PBEsol + defect scattering theory gives the point defect In_Au in cubic gold [No. 225] a dilute-limit defect resistivity per at.% of 1.11 μΩ cm per at.%. ωB97M-V//r2SCAN+rVV10 gives the ligand transfer F* + SiCl2(CH3)2 → Cl* + SiFCl(CH3)2, which hands Cl to a top Sn atom (originally bonded to 6 F) on SnF₄(001) surface (A = 1.65 nm² per surface cell) (remark: not checked against measurements) an E_ads of the reactant prior to reaction (more negative = stronger binding) of -0.35 eV, a ΔE_rxn (separated reactants → separated products) of -0.82 eV, a ΔE from separated reactants to adsorbed products, prior to desorption of -1.29 eV and an E_des of the gaseous product of 0.47 eV.